Computed values

La substituting for Zr (La_Zr) in HfO4Zr in P2_1 (alloy with ordered site occupancies) was studied in r²SCAN, where its number of unpaired spins in charge state +1 equals 0.0, its number of unpaired spins in charge state 0 equals 1 and its number of unpaired spins in charge state -1 equals 0.0.
Within transition-state theory on ωB97M-V//r2SCAN+rVV10, the reaction AcOH → OAc* + H* (by O-H scission; AcOH = acetic acid) on amorphous Ta2O5 with 4.7 OH per nm² (1.27 nm² cell, gas at 10 Pa) (remark: r2SCAN+rVV10 missed its lab check on sticking probabilities; one patch of a glass that a learned potential made; the product can fall back, so it assumes a further step that takes 1 s; the slab has a lower form; with estimated vibrations) is found to have a log10 of the net turnover frequency in s⁻¹ at 150 °C, neglecting competing reactions of -4.5, a log10 of the net turnover frequency in s⁻¹ at 250 °C, neglecting competing reactions of -3.9, a log10 of the net turnover frequency in s⁻¹ at 350 °C, neglecting competing reactions of -5.0 and a log10 of the net turnover frequency in s⁻¹ at 450 °C, neglecting competing reactions of -6.4.
Ti(N(CH3)2)2Cl2 adsorbed on Al-terminated γ-TiAl(110) was studied in rev-vdW-DF2 (remark: this method missed its lab check), where its adsorption energy ΔE_ads (exothermic negative) equals -2.32 eV and its formation energy relative to Ti(s), CH4(g), NH3(g), HCl(g) and H2(g) equals -2.28 eV.
Within RPBE, an Fe(100) substrate with a pseudomorphic Pd coating (remark: the same calculation in r2SCAN+rVV10 missed its lab check on wetting; this method wrongly makes the bulk metal magnetic) is found to have a formation energy per atom of monolayer 1 relative to the unstrained bulk metal (negative = wetting) of -0.69 eV, an energy cost per atom of growing monolayer 2 from strain-free bulk metal of 0.05 eV, an energy cost per atom of growing monolayer 3 from strain-free bulk metal of 0.02 eV and an areal energy cost of depositing the first monolayer from the bulk metal (negative if favorable) of -1.35 J/m^2.
Within optB88-vdW//rev-vdW-DF2, SiH2F2* dissociation to SiH2F* + F* on Ni-terminated δ-Ni2Si(100) (cell axes ordered b < a < c) (remark: the same calculation in rev-vdW-DF2 missed its lab check; it probably has a faster way to split) is found to have a forward activation barrier from the adsorbed reactant of 1.03 eV and an apparent activation barrier, referenced to the gas-phase reactant of -0.60 eV.
one H2 molecule on free-standing monolayer 1H-WS2 with one S vacancy in the upper face (in its physisorption well on the upper side) was studied in HSE06-D3(BJ) on r2SCAN+rVV10 geometries (remark: the molecule can also react with the sheet), where its calculated Γ-point band gap (80-atom sheet supercell) equals 1.93 eV.
the aqueous reaction of HF2⁻ with [Al(OH)3-OSi(OH)3]⁻ (a cluster representing a silicate of Al) that breaks the Al–O bond (3 extra explicit H2O, [etchant] = 1 M, incoming ligand coordinates to the metal first) was studied in PBE0-D3(BJ)/SMD//B3LYP-D4 (remark: this method missed its lab check; continuum solvation is poor at so high a charge; includes the metal's uptake of water; the metal may hold too few waters; forms with a further bridge, which can be much lower, were left out), where its G_rel of the product complex (25 °C, reference: infinitely separated reactants) equals -5.7 kJ mol⁻¹.
Within r²SCAN, a Zn atom (bonded to 4 O; 2.58 Å from the defect) at interstitial H (charge +1; as a hydroxyl; nearest metals Ga at 2.3 Å, Ga at 2.4 Å, Zn at 2.6 Å, Zn at 2.6 Å and Ga at 2.9 Å) in amorphous InGaZnO4 (remark: not checked against measurements; a learned potential made the glass; without the cell's charged background, about 0.2 eV higher per unit of positive charge; with the core hole its sign may differ) is found to have a Zn 1s binding energy shift in the initial-state approximation, relative to the Zn mean in the pristine film of 0.54 eV and a Zn 1s BE shift (initial state only, same atom, defective minus pristine) of 0.17 eV.
Within r²SCAN, near-interface trivalent silicon (two Si back bonds, one O back bond), Al2O3 on Si(001) (0.6 Å into the Si from interface 2, the lower (001) face of Si against Al2O3, total charge +1, reaction: Si-H → bare Si + H in a nearby bond) (remark: one path at one site in one model; the same calculation in HSE06 missed its lab check) is found to have an activation energy of the reverse reaction of 0.56 eV.
Within ωB97M-V//r2SCAN+rVV10, the etch reaction AlF3(s) + 2 HBr(g) → AlFBr2(g) + 2 HF(g) of AlF3 (bulk) in R-3c (remark: only r2SCAN+rVV10 has a lab check's verdict) is found to have an energy change of the overall reaction per etched atom of 3.69 eV.
Within HISS, a-Al2O3/a-InGaZnO4 interface with a nearby oxygen vacancy (2.0 Å into the amorphous Al2O3 from interface 2, total charge 0, reaction: the O vacancy + H2 → 2 H on its cations) (remark: one path at one site in one model; may include a change elsewhere in the stack; not checked against measurements) is found to have an EFS relative to neutral site + H2(g) of -0.40 eV.
Within GGA-PBEsol, perovskite-phase SrTiO3 with Ga occupying 1 of the Ti sites and F occupying 1 of the O sites in 8 formula units (stress-free Pm cell, most stable ordering found, pseudocubic frame with a ≤ b ≤ c, single-domain state at 0 K, strain held fixed) (remark: the same calculation in r2SCAN+rVV10 missed its lab check; the cell is polar, so this may be a frozen ferroelectric's response; its symmetry isn't settled; omits the quantum motion that keeps real SrTiO3 non-polar) is found to have an effective dielectric constant along the b axis over a ±1 MV/cm field range of 156, an electric-field-induced polarisation in the b direction under 1 MV/cm of 13.74 μC/cm2 and a stored energy density U under an electric field of 1 MV/cm along b of 5.48 J/cm³.
thermal ALD, film: TaSi2, starting surface: TaSi2(10-12), Si-terminated, pulse sequence: Ta(CH3O)5, SiH4, H2 (doses: 10 Pa for 2 s then 100 Pa for 10 s then 100 Pa for 10 s, with 5 s purges) was studied in a mean-field microkinetic model on RPBE//rev-vdW-DF2 (worse than guessing on published processes) (remark: this model missed its lab check; growth from the precursor alone may be false; the model has no sink for the precursor's carbon, so any that stays limits growth; saturation is unsure, as dense layers rebuild the surface; no growth of TaSi2; that may be false, as this functional puts deposition too far uphill), where its net Si deposition per ALD cycle at 400 °C equals 0.00 atoms/nm² and its net Ta deposition per ALD cycle at 400 °C equals 0.00 atoms/nm².
Within harmonic transition-state theory on optB88-vdW//rev-vdW-DF2, the TiSi2(131) surface step SiClI2(ad) → SiI2(ad) + Cl(ad) (Strukturbericht C54, Si/Ti-terminated, cell edges a < b < c) (remark: the same calculation in rev-vdW-DF2 missed its lab check on barriers; no saddle, and the path may rise further) is found to have a log10 k_fwd (s⁻¹) at 200 °C of 11.4, a log10 k_fwd (s⁻¹) at 300 °C of 11.5, a log10 k_fwd (s⁻¹) at 400 °C of 11.6 and a log10 kb (s⁻¹ per site, unit coverages) at 300 °C of 7.6.
Cu substituting for Ti (Cu_Ti) in anatase O2Ti (charge 0, spin 3/2, about C2v symmetry, nucleus: Ti with 6 O at 1.88 to 1.98 Å, 3.75 Å from the atom with the most spin, mean of 2 alike) was studied in HSE (remark: hardly checked against measurements for such a metal; a lower, rearranged state exists), where its ⁴⁷Ti isotropic hyperfine coupling constant equals -1.37 MHz and its ⁴⁷Ti anisotropic hyperfine coupling b (A∥ = a + 2b) equals -0.35 MHz.
the reaction Al(N(CH3)2)* + H* → Al* + HN(CH3)2* on Al-terminated Al3Ti(110) was studied in harmonic transition-state theory on r2SCAN+rVV10//rev-vdW-DF2 (remark: the same calculation in rev-vdW-DF2 missed its lab check on barriers; the saddle is only one stage's, and another may be higher; DFT didn't follow the whole path), where its log10 kb (s⁻¹ per site, unit coverages) at 300 °C equals 3.3.
the gas-phase reaction ZnMeBr → ZnBr + Me was studied in PBE0-D3(BJ) (remark: the same calculation in ωB97M-V missed its lab check), where its bond dissociation enthalpy at 298 K equals 298.0 kJ mol⁻¹ and its reaction entropy at a temperature of 298 K and a pressure of 1 bar equals 150 J/(mol K).
Within r2SCAN+rVV10, Zr(NMe2)4 adsorbed on dried amorphous SiO2, with strained, exposed Si and 1.4 free OH per nm² (molecular adsorbate, areal density 0.69 nm⁻²) (remark: this method missed its lab check; one small patch, and a learned potential made the glass; the surface is metastable, as it has a lower form) is found to have an adsorbate binding energy Eb (more negative = stronger binding) of -3.93 eV.
Within r²SCAN, the (1 0 11)[010] symmetric tilt grain boundary in C11b WSi2 (remark: not checked against measurements) is found to have a separation work of 3.50 J/m^2.
An O atom (bonded to 2 Ga and 2 Zn at 1.87 to 2.32 Å) in amorphous mixed oxide of indium, gallium and zinc in the atomic proportions 1:1:4 (melt-quench model no. 4, without defects) was studied in LAK on r2SCAN geometries (remark: such values missed their lab check; a learned potential made the glass; the sign means little, as η is near 1), where its C_Q(¹⁷O) equals -3.33 MHz.
Within transition-state theory on r2SCAN+rVV10, the reaction BuSH → C4H9* + S* + H* (in which further bonds part too; BuSH = butanethiol) on W (110), bare (lateral cell area 1.13 nm², under 10 Pa of gas) (remark: this method missed its lab check on sticking probabilities; a lower path may exist; with estimated vibrations) is found to have a log10(A / s⁻¹) for the reaction from the adsorbed state at 250 °C of 13.3 and a log10 of the forward rate constant from the adsorbed state (s⁻¹) at 250 °C of 5.1.
Within PBEsol + transition-state theory with r2SCAN vibrations, Hf–vacancy pair on the Si sublattice in HfSi in Pnma (remark: the same calculation in r2SCAN missed its lab check on diffusion in compounds) is found to have a base-10 logarithm of the c-axis defect diffusivity in cm²/s at 300 °C of -31.9.
Within rev-vdW-DF2, SiH3F adsorbed on the (111) facet of NiSi2 with Si as the terminating layer is found to have a change in zero-point energy upon adsorption of 0.02 eV, a net Bader charge of the adsorbate of -0.04 e, a work function change upon adsorption at one adsorbate per 1.15 nm² of 0.37 eV and a highest adsorbate normal-mode frequency (harmonic approximation) of 2164 1/cm.
Within r2SCAN-D4//ωB97X-D3(BJ), the gas-phase dissociative electron attachment e⁻ + Sn(iPr)(NMe2)2 → Sn(iPr)(NMe2) + NMe2⁻ (remark: not checked against measurements) is found to have a thermochemical onset at 0 K of 0.70 eV.